Calculated properties

When the elementary step Al(C2H5)Br* + * → AlBr* + C2H5* on Al-terminated Al3Ti(110) is calculated with harmonic transition-state theory on optB88-vdW//rev-vdW-DF2 (remark: the same calculation in rev-vdW-DF2 missed its lab check on barriers), the log10 of the forward rate constant in s⁻¹ (200 °C) is 7.8, the log10 of the forward rate constant in s⁻¹ (300 °C) is 8.6, the log10 of the forward rate constant in s⁻¹ (400 °C) is 9.1 and the log10 of the backward rate constant in s⁻¹ (300 °C, per site at unit coverages) is 12.3. We ran harmonic transition-state theory on r2SCAN+rVV10//rev-vdW-DF2 on H atom transfer from adsorbed SiH3Br to the Si-terminated (112) surface of tetragonal WSi2, leaving SiH2Br* (remark: the same calculation in rev-vdW-DF2 missed its lab check on barriers) and found that its log10 of the forward rate constant in s⁻¹ (200 °C) is 7.5, its log10 of the forward rate constant in s⁻¹ (300 °C) is 8.2, its log10 of the forward rate constant in s⁻¹ (400 °C) is 8.6, its log10 of the backward rate constant in s⁻¹ (300 °C, per site at unit coverages) is -2.9 and its log10 of the reaction probability per collision from the gas (300 °C) is -3.8. We ran harmonic transition-state theory on r2SCAN+rVV10//rev-vdW-DF2 on Rh(acac)3* → Rh(acac)2* + acac* on H-precovered Rh(111) (7.6 H/nm²) (1.57 nm² cell, acac: acetylacetonate) (remark: the same calculation in rev-vdW-DF2 missed its lab check on clean surfaces' barriers; the energy of spin polarization is rev-vdW-DF2's; no saddle, and the path may rise further; the slab's lower magnetic state isn't used; may be too fast, as any rise to the separated fragments isn't counted) and found that its log10 of the forward rate constant in s⁻¹ (200 °C) is -2.1, its log10 of the forward rate constant in s⁻¹ (300 °C) is 0.6 and its log10 of the forward rate constant in s⁻¹ (400 °C) is 2.5. When the reaction RuCp2* + O* → Ru(cyclo[CCHCHCHCH])(Cp)* + OH* on Ru(0001) is calculated with harmonic transition-state theory on RPBE//rev-vdW-DF2, the log10 of the forward rate constant in s⁻¹ (200 °C, per site at unit coverages) is 4.8, the log10 of the forward rate constant in s⁻¹ (300 °C, per site at unit coverages) is 6.1, the log10 of the forward rate constant in s⁻¹ (400 °C, per site at unit coverages) is 7.1 and the log10 of the backward rate constant in s⁻¹ (300 °C, per site at unit coverages) is -3.3. We ran harmonic transition-state theory on RPBE//rev-vdW-DF2 on the reaction Ta(N(CH3)2)3* → Ta(N(CH3)2)2* + N(CH3)2* on Al-terminated Al3Ta(110) and found that its log10 of the forward rate constant in s⁻¹ (200 °C) is 3.1, its log10 of the forward rate constant in s⁻¹ (300 °C) is 4.9, its log10 of the forward rate constant in s⁻¹ (400 °C) is 6.1 and its log10 of the backward rate constant in s⁻¹ (300 °C, per site at unit coverages) is 1.5. When bond scission in SiBr2CH3* yielding SiBrCH3* + Br* on Si-terminated TiSi(210) (axes chosen so that b < c < a) is calculated with harmonic transition-state theory on rev-vdW-DF2 (remark: this method missed its lab check on barriers), the log10 of the forward rate constant in s⁻¹ (200 °C) is 12.0, the log10 of the forward rate constant in s⁻¹ (300 °C) is 12.2, the log10 of the forward rate constant in s⁻¹ (400 °C) is 12.3 and the log10 of the backward rate constant in s⁻¹ (300 °C, per site at unit coverages) is 12.1. We ran harmonic transition-state theory on rev-vdW-DF2 on the reaction (Cp)* → CHCHCHCHCH* on Si-terminated hexagonal MoSi2(10-11) (remark: this method missed its lab check on barriers) and found that its log10 of the forward rate constant in s⁻¹ (200 °C) is 1.5, its log10 of the forward rate constant in s⁻¹ (300 °C) is 3.3, its log10 of the forward rate constant in s⁻¹ (400 °C) is 4.6 and its log10 of the backward rate constant in s⁻¹ (300 °C) is -0.8. When the reaction Co(CO)* → Co* + CO* on Co/Si-terminated CoSi(100) precovered with 9.4 SiCl per nm² (1.17 nm² cell) is calculated with harmonic transition-state theory on RPBE//rev-vdW-DF2 (remark: the layer rearranges into a higher form than its reference, and a lower one may exist; the barrier may be too high, as the path starts above the reactants' lowest state), the log10 of the forward rate constant in s⁻¹ (200 °C) is 1.2, the log10 of the forward rate constant in s⁻¹ (300 °C) is 3.6, the log10 of the forward rate constant in s⁻¹ (400 °C) is 5.3 and the log10 of the backward rate constant in s⁻¹ (300 °C, per site at unit coverages) is 6.7.